| Compound | Space group | Theory | Result |
|---|---|---|---|
| hexagonal Zr4AlN2S | P-6m2 | DFT-r2SCAN | elastic stiffness constant C11 267 GPa; elastic stiffness constant C12 108 GPa; elastic stiffness constant C13 107 GPa; elastic stiffness constant C33 285 GPa; elastic stiffness constant C44 123 GPa |
| monoclinic VHfS4 | C2/m | r²SCAN+rVV10 | elastic stiffness constant C11 43.8 GPa; elastic stiffness constant C12 14.4 GPa; elastic stiffness constant C13 31.8 GPa; elastic stiffness constant C22 130 GPa; elastic stiffness constant C23 32.1 GPa; elastic stiffness constant C33 98.4 GPa |
| Gd3Si2S8Br | C2/c | DFT-r2SCAN | elastic stiffness constant C46 3.1 GPa |
| monoclinic BiSr4O7 | P2_1 | DFT-r2SCAN | elastic stiffness constant C44 39.5 GPa; elastic stiffness constant C55 53.2 GPa; elastic stiffness constant C66 38.7 GPa; elastic stiffness constant C15 -21.4 GPa; elastic stiffness constant C25 -0.1 GPa; elastic stiffness constant C35 -1.3 GPa |